DFT results

r2SCAN+rVV10 gives a wurtzite-phase AlN(0001) layer between two nickel (001) contacts held at the same potential (8 cation layers thick, fcc Ni strained to match the film, abrupt interfaces, single domain, layers numbered along the polarization direction) (remark: not checked against measurements; the electrode is strained by up to 5.8%) an out-of-plane polar cation-anion offset in cation plane 1 of 0.57 Å, an out-of-plane polar cation-anion offset in cation plane 2 of 0.59 Å, an out-of-plane polar cation-anion offset in cation plane 3 of 0.59 Å, an out-of-plane polar cation-anion offset in cation plane 4 of 0.59 Å, an out-of-plane polar cation-anion offset in cation plane 5 of 0.59 Å and an out-of-plane polar cation-anion offset in cation plane 6 of 0.59 Å.